Calculated properties

[HISS] (100)-oriented FeIr2Pt surface [I-4m2], 3.8 Å film (remark: doubtful: it includes the strain energy of another functional's geometry): surface energy = 2.42 J m⁻²
[HSE06 hybrid DFT] (111)-oriented L12 TaRh3 surface, 4.4 Å film (remark: doubtful: it includes the strain energy of another functional's geometry): surface energy = 2.55 J m⁻²
[HSE06 hybrid DFT] (110)-oriented Co2PtCu2 surface [Immm], 6.3 Å film (remark: doubtful: it includes the strain energy of another functional's geometry): surface energy = 1.30 J m⁻²
[r2SCAN meta-GGA] CrB2 [R-3m], (11-20) surface, 4.3 Å film (remark: doubtful: it includes the strain energy of another functional's geometry): surface energy = 3.43 J m⁻²
[DFT (PBEsol)] (001)-oriented Ag8Al surface [I4/mmm], 4.1 Å film: surface energy = 1.15 J m⁻²
[PET-OMat-S (machine-learned potential)] (001)-oriented InAu3Sn surface [Pmmn], 9.8 Å film: surface energy = 0.61 J m⁻²
[optPBE-vdW] (11-20)-oriented SrAu2AgZn2 surface [P-3m1], 8.9 Å film (remark: doubtful: it includes the strain energy of another functional's geometry): surface energy = 0.83 J m⁻²
[DFT (PBEsol)] (11-20)-oriented TaWMo4Al2 surface [R-3m], 6.6 Å film: surface energy = 2.52 J m⁻²
[DFT (PBEsol)] (001)-oriented WMo2Ge6 surface [Fmmm], 14.0 Å film: surface energy = 1.94 J m⁻²
[HISS] WP2 [Cmc21], (100) surface, 9.5 Å film (remark: doubtful: it includes the strain energy of another functional's geometry): surface energy = 2.91 J m⁻²
[MACE-MPA-0+D3(BJ) (machine-learned potential)] (010)-oriented magnesium orthosilicate surface [Fddd], 11.6 Å film: surface energy = 1.17 J m⁻²
[r2SCAN meta-GGA] (0001)-oriented Nb3Se4 surface [P63/m], 5.1 Å film: surface energy = 0.94 J m⁻²
[r2SCAN meta-GGA] (010)-oriented iron(II) niobate surface [C2/m], 3.7 Å film: surface energy = 0.76 J m⁻²
[HSE06 hybrid DFT] TaMo [P4/nmm], (100) surface, 9.6 Å film (remark: doubtful: it includes the strain energy of another functional's geometry): surface energy = 3.58 J m⁻²
[r2SCAN+SOC] (110)-oriented Hf3RuZn2 surface [P4/mmm], 6.9 Å film (remark: doubtful: it includes the strain energy of another functional's geometry): surface energy = 1.97 J m⁻²
[SOGGA] (001)-oriented RhPt2Pd8 surface [C2/m], 11.8 Å film (remark: doubtful: it includes the strain energy of another functional's geometry): surface energy = 2.37 J m⁻²
[r2SCAN+rVV10] (11-20)-oriented Sc4NiCu2Ga surface [R-3m], 6.8 Å film: surface energy = 1.60 J m⁻²
[PET-OMat-S (machine-learned potential)] (100)-oriented Fe2PdAl2B2 surface [Cmmm], 5.8 Å film: surface energy = 2.30 J m⁻²
[SevenNet-l3i5 (machine-learned potential)] (010)-oriented Au6Ag5Sn surface [C2/m], 4.4 Å film: surface energy = 0.84 J m⁻²
[DFT (PBEsol)] (11-20)-oriented gadolinium diboride surface [P6/mmm], 8.2 Å film: surface energy = 2.04 J m⁻²
[HISS+SOC] (11-20)-oriented CsO3Br surface [R3m], 6.4 Å film (remark: doubtful: it includes the strain energy of another functional's geometry): surface energy = 0.14 J m⁻²
[r2SCAN+SOC] (100)-oriented TiTaMo3 surface [Fmm2], 9.5 Å film (remark: doubtful: it includes the strain energy of another functional's geometry): surface energy = 3.16 J m⁻²
[HSE06 hybrid DFT] (010)-oriented Mg8Au3Sn2 surface [Cmmm], 13.7 Å film (remark: doubtful: it includes the strain energy of another functional's geometry): surface energy = 0.84 J m⁻²
[r2SCAN meta-GGA] Zr3O [R-3c], (10-10) surface, 6.5 Å film: surface energy = 1.91 J m⁻²